According to DFT-PBEsol, trigonal ordered Cd0.5Mg0.5S [#156] has a volume of 23.7 Å³ per atom.
According to DFT-r2SCAN, NaCl-type calcium monoselenide has a volume of 26.2 Å³ per atom.